DFT results

When SiWN2 [P3m1] is calculated with DFT-PBE (remark: doubtful), the formation enthalpy is -0.51 eV/atom.
We ran PBEsol+D3 on the (11-20) surface of wurtzite CdS [P63mc] (8.3 Å film) and found that its CBM depth below vacuum is 4.00 eV. When CdS (P63mc) is measured, the electron affinity is 4.5 eV.